Computed values

With r²SCAN+rVV10, we obtain for YPtTiTe5 (Pmmn) a volume of 29 Å³ per atom. With r²SCAN+rVV10, we obtain for orthorhombic PtIrBr<sub>7</sub> (Pnma) a formation energy of -0.3 eV per atom. With r²SCAN+rVV10, we obtain for the (110) facet of monoclinic Ca<sub>2</sub>SnS<sub>4</sub> (C2/m) (remark: perhaps lowered by a distortion) a surface energy of 0.2 J/m². Calculations on cubic Fe<sub>3</sub>ScO<sub>6</sub> (Ia-3) with r²SCAN+U yield a formation energy of -2.2 eV per atom.